DFT results

A vacancy–C defect pair (V_N–C_B) in zinc-blende BN (q = +1, S = 1/2, approximately C_3v symmetry) was studied in r²SCAN on HSE06 geometries, where its net spin on all the B atoms equals 0.32 electrons, its net spin on all the C atoms equals 0.56 electrons and its net spin on all the N atoms equals 0.12 electrons.